Computed values

compound	case	functional	remark	E_c,int from the path's maximum slope, forward direction [MV/cm]	backward intrinsic coercive field (maximum-slope estimate from the switching path) [MV/cm]
Sc-doped polar orthorhombic HfO2 (Pca2₁) with Sc on 12.5% of cation sites and charge-compensating vacancies on 3.12% of O sites	ε = -2% (biaxial), (001) film, Hf28Sc4O62 SQS supercell, uniform P reversal, spacer and polar layers trading places	LDA	the same calculation in r2SCAN+rVV10 missed its lab check; real films switch at far lower fields	10.8	9.8